{"formula": "ZnLu₂BaO₅", "sg": "#127", "xc": "DFT-r2SCAN", "density [g/cm³]": 8.88, "energy above competing phases [meV/atom]": 120, "cohesive energy [eV/atom]": 5.96}
{"formula": "Al₃C₂N₃", "sg": "#160", "xc": "DFT-PBE", "density [g/cm³]": 3.21, "energy above competing phases [meV/atom]": 780, "cohesive energy [eV/atom]": 5.48}
{"formula": "InCuRb₂Cl₆", "sg": "#164", "xc": "r2SCAN+rVV10", "density [g/cm³]": 3.60, "energy above competing phases [meV/atom]": 37, "cohesive energy [eV/atom]": 3.28}
{"formula": "BaY(BO3)(CO3)", "sg": "P21/m", "xc": "DFT-r2SCAN", "density [g/cm³]": 4.40, "cohesive energy [eV/atom]": 6.59}
{"formula": "VTh₂CrS₆", "sg": "#14", "xc": "DFT-r2SCAN", "density [g/cm³]": 6.14, "energy above competing phases [meV/atom]": 9, "cohesive energy [eV/atom]": 5.60}
{"formula": "TcMo₂W₂N₃", "sg": "#156", "xc": "DFT-PBEsol", "density [g/cm³]": 12.93, "states at Fermi level [per eV per atom]": 0.39}
{"formula": "Tc₃U₃Th₄", "sg": "#186", "xc": "DFT-r2SCAN", "density [g/cm³]": 12.80, "energy above competing phases [meV/atom]": 120, "cohesive energy [eV/atom]": 5.95, "states at Fermi level [per eV per atom]": 1.31}
{"formula": "calcium bismuthide", "sg": "#36", "xc": "r2SCAN+rVV10", "density [g/cm³]": 5.24, "cohesive energy [eV/atom]": 3.35}
{"formula": "AuBiOBr₂", "sg": "#67", "xc": "r2SCAN+rVV10", "density [g/cm³]": 8.22, "cohesive energy [eV/atom]": 3.24}
{"formula": "GdPb₂NaTe₄", "sg": "#139", "xc": "r2SCAN+rVV10", "density [g/cm³]": 6.97, "energy above competing phases [meV/atom]": 28, "cohesive energy [eV/atom]": 3.70}
{"formula": "BeCu₂SiSe₄", "sg": "#7", "xc": "DFT-r2SCAN", "density [g/cm³]": 5.06, "energy above competing phases [meV/atom]": 8, "cohesive energy [eV/atom]": 3.80}
{"formula": "Ca₃BaSe₄", "sg": "#221", "xc": "DFT-r2SCAN", "density [g/cm³]": 4.06, "energy above competing phases [meV/atom]": 99, "cohesive energy [eV/atom]": 4.54}
{"formula": "Mn₂Ag₃LiO₆", "sg": "#12", "xc": "DFT-PBE", "density [g/cm³]": 6.35, "energy above competing phases [meV/atom]": -37, "cohesive energy [eV/atom]": 4.21}
{"formula": "Hg₃Ba₂O₄I₂", "sg": "#12", "xc": "DFT (LDA)", "density [g/cm³]": 7.31}
{"formula": "Re", "sg": "Pm-3n", "case": "no spin", "experiment": "Re (P63/mmc): cohesive energy 8.1 eV per atom; Re (hcp, P63/mmc): density 21.02 g/cm³ (293 K)", "xc": "DFT-PBE", "density [g/cm³]": 20.37, "cohesive energy [eV/atom]": 7.67, "states at Fermi level [per eV per atom]": 1.28}
{"formula": "PrPb₄Te₅", "sg": "#166", "xc": "DFT-r2SCAN", "density [g/cm³]": 7.57, "energy above competing phases [meV/atom]": 79, "states at Fermi level [per eV per atom]": 0.46}
{"formula": "FeNiP", "sg": "P-62m", "xc": "DFT-r2SCAN", "density [g/cm³]": 7.16, "energy above competing phases [meV/atom]": 8, "cohesive energy [eV/atom]": 4.66, "states at Fermi level [per eV per atom]": 0.42}
{"formula": "Os₃Hf₂Y", "sg": "#123", "xc": "DFT-r2SCAN", "density [g/cm³]": 15.73, "energy above competing phases [meV/atom]": 69, "cohesive energy [eV/atom]": 7.41, "states at Fermi level [per eV per atom]": 0.29}
{"formula": "KRbBr₂F₄", "sg": "#123", "xc": "DFT-r2SCAN", "density [g/cm³]": 3.34, "energy above competing phases [meV/atom]": 50, "cohesive energy [eV/atom]": 2.79}
{"formula": "ZrCrCuSe₄", "sg": "#74", "xc": "r2SCAN+rVV10", "density [g/cm³]": 5.74, "energy above competing phases [meV/atom]": 11, "cohesive energy [eV/atom]": 4.54, "states at Fermi level [per eV per atom]": 0.01}
{"formula": "ThSbSe", "sg": "P4/nmm", "xc": "DFT-r2SCAN", "density [g/cm³]": 8.89, "states at Fermi level [per eV per atom]": 0.43}
{"formula": "wurtzite manganese monoxide", "sg": "#186", "experiment": "MnO (Fm-3m): density 5.45 g/cm³ (298 K); MnO (rock-salt, Fm-3m): cohesive energy 4.75 eV per atom", "xc": "DFT-r2SCAN", "density [g/cm³]": 4.58, "cohesive energy [eV/atom]": 4.94}
{"formula": "MnLa₂H₆", "sg": "#225", "xc": "DFT-r2SCAN", "density [g/cm³]": 5.65, "energy above competing phases [meV/atom]": 76, "cohesive energy [eV/atom]": 3.32, "states at Fermi level [per eV per atom]": 0.29}
{"formula": "MgTlLiTe₂", "sg": "#119", "xc": "r2SCAN+rVV10", "density [g/cm³]": 5.51, "energy above competing phases [meV/atom]": 26, "cohesive energy [eV/atom]": 2.98}
{"formula": "alpha-Al₁₁La₃", "xc": "DFT-PBE", "density [g/cm³]": 4.00, "cohesive energy [eV/atom]": 4.00, "states at Fermi level [per eV per atom]": 0.29}
{"formula": "tetrahedral lithium iron(III) oxide", "experiment": "LiFeO2 (cubic, Fm-3m): density 4.368 g/cm³ (single crystal)", "xc": "r2SCAN+U", "density [g/cm³]": 3.56}
{"formula": "GaInPd₂", "sg": "#4", "xc": "DFT-r2SCAN", "density [g/cm³]": 10.07, "energy above competing phases [meV/atom]": 22, "cohesive energy [eV/atom]": 3.95, "states at Fermi level [per eV per atom]": 0.31}
{"formula": "Li₇ONTe", "sg": "#46", "xc": "DFT-r2SCAN", "density [g/cm³]": 2.76, "energy above competing phases [meV/atom]": 21, "cohesive energy [eV/atom]": 3.22}
{"formula": "Pt₅RhCr₂", "sg": "#139", "xc": "DFT-PBE", "density [g/cm³]": 16.64, "energy above competing phases [meV/atom]": -4, "cohesive energy [eV/atom]": 5.44, "states at Fermi level [per eV per atom]": 1.28}
{"formula": "Ga₂SeS", "sg": "#164", "xc": "r2SCAN+rVV10", "density [g/cm³]": 4.51, "energy above competing phases [meV/atom]": 11, "cohesive energy [eV/atom]": 3.67}
{"formula": "Pb2Lu2O7", "sg": "Fd-3m", "xc": "DFT-r2SCAN", "density [g/cm³]": 9.89, "cohesive energy [eV/atom]": 5.36}
{"formula": "thallium trichloride", "sg": "#176", "experiment": "TlCl3 (C2/m): density 4.7 g/cm³ (298 K), cohesive energy 209 kcal/mol (298 K)", "xc": "r2SCAN+rVV10", "density [g/cm³]": 4.61, "cohesive energy [eV/atom]": 2.42}